DFT results

* NbVNi14 (space group P4/mmm): r²SCAN niobium 4d density of states at the Fermi energy per eV per niobium atom 0.26, vanadium 3d density of states at the Fermi energy per eV per vanadium atom 0.68, nickel 3d density of states at the Fermi energy per eV per nickel atom 0.86
* Pd2HfSb (space group P6_3/mmc): r²SCAN palladium 4d density of states at the Fermi energy per eV per palladium atom 0.30, hafnium 5d density of states at the Fermi energy per eV per hafnium atom 0.96, antimony 5s density of states at the Fermi energy per eV per antimony atom 0.034, antimony 5p density of states at the Fermi energy per eV per antimony atom 0.43
* ScHf5N6 (space group C2/m): r²SCAN scandium 3d density of states at the Fermi energy per eV per scandium atom 0.36, hafnium 5d density of states at the Fermi energy per eV per hafnium atom 0.46, nitrogen 2p density of states at the Fermi energy per eV per nitrogen atom 0.092
* Y3Co2Pt (space group P4/mmm): r²SCAN yttrium 4d density of states at the Fermi energy per eV per yttrium atom 0.40, platinum 5d density of states at the Fermi energy per eV per platinum atom 0.11, cobalt 3d density of states at the Fermi energy per eV per cobalt atom 0.16
* Y3Sc2Sn3 (space group P63/mcm): r²SCAN yttrium 4d density of states at the Fermi energy per eV per yttrium atom 0.56, scandium 3d density of states at the Fermi energy per eV per scandium atom 0.91, tin 5s density of states at the Fermi energy per eV per tin atom 0.006, tin 5p density of states at the Fermi energy per eV per tin atom 0.062
* Mg2NiPdGe2 (space group Ibam): r²SCAN nickel 3d density of states at the Fermi energy per eV per nickel atom 0.80, palladium 4d density of states at the Fermi energy per eV per palladium atom 0.38, germanium 4s density of states at the Fermi energy per eV per germanium atom 0.051, germanium 4p density of states at the Fermi energy per eV per germanium atom 0.66
* PrIr3B2 (space group P6/mmm): r²SCAN praseodymium 5d density of states at the Fermi energy per eV per praseodymium atom 0.71, iridium 5d density of states at the Fermi energy per eV per iridium atom 0.37, boron 2p density of states at the Fermi energy per eV per boron atom 0.14
* TiRuGa (space group I4mm): r²SCAN titanium 3d density of states at the Fermi energy per eV per titanium atom 0.62, ruthenium 4d density of states at the Fermi energy per eV per ruthenium atom 0.24, gallium 4s density of states at the Fermi energy per eV per gallium atom 0.010, gallium 4p density of states at the Fermi energy per eV per gallium atom 0.081
* LaPd2Ag3 (space group P6/mmm): r²SCAN lanthanum 5d density of states at the Fermi energy per eV per lanthanum atom 0.64, lanthanum 4f density of states at the Fermi energy per eV per lanthanum atom 0.048, palladium 4d density of states at the Fermi energy per eV per palladium atom 0.095, silver 4d density of states at the Fermi energy per eV per silver atom 0.042
* Mn9Au31 (space group P4/m): r²SCAN manganese 3d density of states at the Fermi energy per eV per manganese atom 0.28, gold 5d density of states at the Fermi energy per eV per gold atom 0.068
* TiSbS4 (space group C2/m): r2SCAN+rVV10 titanium 3d density of states at the Fermi energy per eV per titanium atom 0.79, antimony 5s density of states at the Fermi energy per eV per antimony atom 0.34, antimony 5p density of states at the Fermi energy per eV per antimony atom 0.033, sulfur 3p density of states at the Fermi energy per eV per sulfur atom 0.20
* CuMn2Se2S2 (space group F-43m): r²SCAN copper 3d density of states at the Fermi energy per eV per copper atom 0.23, manganese 3d density of states at the Fermi energy per eV per manganese atom 0.33, selenium 4p density of states at the Fermi energy per eV per selenium atom 0.38, sulfur 3p density of states at the Fermi energy per eV per sulfur atom 0.37
* Y11Co4Zn9 (space group Cmmm): r²SCAN yttrium 4d density of states at the Fermi energy per eV per yttrium atom 0.75, cobalt 3d density of states at the Fermi energy per eV per cobalt atom 0.22, zinc 3d density of states at the Fermi energy per eV per zinc atom 0.012
* Au12Zn3In (space group P4/mmm): r²SCAN gold 5d density of states at the Fermi energy per eV per gold atom 0.090, zinc 3d density of states at the Fermi energy per eV per zinc atom 0.003, indium 5s density of states at the Fermi energy per eV per indium atom 0.12, indium 5p density of states at the Fermi energy per eV per indium atom 0.47
* Zr5Fe2Au (space group I4/mcm): r²SCAN zirconium 4d density of states at the Fermi energy per eV per zirconium atom 0.83, iron 3d density of states at the Fermi energy per eV per iron atom 0.70, gold 5d density of states at the Fermi energy per eV per gold atom 0.087
* Hf4CoSi (space group I422): r²SCAN hafnium 5d density of states at the Fermi energy per eV per hafnium atom 0.75, cobalt 3d density of states at the Fermi energy per eV per cobalt atom 0.43, silicon 3p density of states at the Fermi energy per eV per silicon atom 0.092
* V2Te3Se (space group Pm): r2SCAN+rVV10 vanadium 3d density of states at the Fermi energy per eV per vanadium atom 0.80, tellurium 5s density of states at the Fermi energy per eV per tellurium atom 0.007, tellurium 5p density of states at the Fermi energy per eV per tellurium atom 0.27, selenium 4p density of states at the Fermi energy per eV per selenium atom 0.16
* SrIrSb2 (space group Cmcm): r2SCAN+rVV10 strontium 4d density of states at the Fermi energy per eV per strontium atom 0.25, iridium 5d density of states at the Fermi energy per eV per iridium atom 0.44, antimony 5s density of states at the Fermi energy per eV per antimony atom 0.042, antimony 5p density of states at the Fermi energy per eV per antimony atom 0.33
* Mn2GaSe4 (space group Fd-3m): r²SCAN manganese 3d density of states at the Fermi energy per eV per manganese atom 0.25, gallium 4s density of states at the Fermi energy per eV per gallium atom 0.025, gallium 4p density of states at the Fermi energy per eV per gallium atom 0.018, selenium 4p density of states at the Fermi energy per eV per selenium atom 0.36
* SrPt2AlSn (space group P4/nmm): r²SCAN strontium 4d density of states at the Fermi energy per eV per strontium atom 0.52, platinum 5d density of states at the Fermi energy per eV per platinum atom 0.38, aluminum 3p density of states at the Fermi energy per eV per aluminum atom 0.70, tin 5s density of states at the Fermi energy per eV per tin atom 0.059, tin 5p density of states at the Fermi energy per eV per tin atom 0.51
* Y5Rh2 (space group C2/c): r²SCAN yttrium 4d density of states at the Fermi energy per eV per yttrium atom 1.18, rhodium 4d density of states at the Fermi energy per eV per rhodium atom 0.25
* LaZr4N6 (space group Cmcm): r²SCAN lanthanum 5d density of states at the Fermi energy per eV per lanthanum atom 0.10, lanthanum 4f density of states at the Fermi energy per eV per lanthanum atom 0.037, zirconium 4d density of states at the Fermi energy per eV per zirconium atom 0.21, nitrogen 2p density of states at the Fermi energy per eV per nitrogen atom 0.031
* tetragonal ytterbium dicarbide: r²SCAN ytterbium 5d density of states at the Fermi energy per eV per ytterbium atom 0.12, ytterbium 4f density of states at the Fermi energy per eV per ytterbium atom 2.85, carbon 2p density of states at the Fermi energy per eV per carbon atom 0.083
* Ca2PdGa (space group R3m): r2SCAN+rVV10 calcium 3d density of states at the Fermi energy per eV per calcium atom 0.44, palladium 4d density of states at the Fermi energy per eV per palladium atom 0.23, gallium 4s density of states at the Fermi energy per eV per gallium atom 0.055, gallium 4p density of states at the Fermi energy per eV per gallium atom 1.15
* CaYGa4 (space group I-4m2): r²SCAN calcium 3d density of states at the Fermi energy per eV per calcium atom 0.41, yttrium 4d density of states at the Fermi energy per eV per yttrium atom 0.93, gallium 4s density of states at the Fermi energy per eV per gallium atom 0.017, gallium 4p density of states at the Fermi energy per eV per gallium atom 0.34
* ScIrPtIn (space group I-4m2): r²SCAN scandium 3d density of states at the Fermi energy per eV per scandium atom 0.31, iridium 5d density of states at the Fermi energy per eV per iridium atom 0.19, platinum 5d density of states at the Fermi energy per eV per platinum atom 0.10, indium 5s density of states at the Fermi energy per eV per indium atom 0.028, indium 5p density of states at the Fermi energy per eV per indium atom 0.22
* WPd6Pt (space group Amm2): r²SCAN tungsten 5d density of states at the Fermi energy per eV per tungsten atom 1.50, palladium 4d density of states at the Fermi energy per eV per palladium atom 0.44, platinum 5d density of states at the Fermi energy per eV per platinum atom 0.39
* SrCaMgIn (space group F-43m): r²SCAN strontium 4d density of states at the Fermi energy per eV per strontium atom 0.55, calcium 3d density of states at the Fermi energy per eV per calcium atom 0.46, indium 5s density of states at the Fermi energy per eV per indium atom 0.019, indium 5p density of states at the Fermi energy per eV per indium atom 0.72
* CuPdTe4 (space group P2/m): r2SCAN+rVV10 copper 3d density of states at the Fermi energy per eV per copper atom 0.33, palladium 4d density of states at the Fermi energy per eV per palladium atom 0.33, tellurium 5s density of states at the Fermi energy per eV per tellurium atom 0.030, tellurium 5p density of states at the Fermi energy per eV per tellurium atom 0.62
* Zr5Ge3O (space group P6_3/mcm): r²SCAN zirconium 4d density of states at the Fermi energy per eV per zirconium atom 0.71, germanium 4s density of states at the Fermi energy per eV per germanium atom 0.006, germanium 4p density of states at the Fermi energy per eV per germanium atom 0.10, oxygen 2p density of states at the Fermi energy per eV per oxygen atom 0.095
* Sc3InS (space group Pnma): r²SCAN scandium 3d density of states at the Fermi energy per eV per scandium atom 0.86, indium 5s density of states at the Fermi energy per eV per indium atom 0.009, indium 5p density of states at the Fermi energy per eV per indium atom 0.16, sulfur 3p density of states at the Fermi energy per eV per sulfur atom 0.035
* Rh3Ge (space group I4/mcm): r²SCAN rhodium 4d density of states at the Fermi energy per eV per rhodium atom 0.96, germanium 4s density of states at the Fermi energy per eV per germanium atom 0.064, germanium 4p density of states at the Fermi energy per eV per germanium atom 0.11